Simulation summary

bilayer of GaSe-type Ga2SSe (Se-Ga-Ga-S from the bottom) on H-MoTe2 in AbA CaaC stacking, sites lettered from the bottom, anions in capitals, strained to a common lattice / HSE06-D3(BJ) on r²SCAN+rVV10 geometries (remark: not checked against measurements; sensitive to the layer spacing, which this method didn't relax) / energy relative to AbA BccB stacking: 13.17 meV per unit cell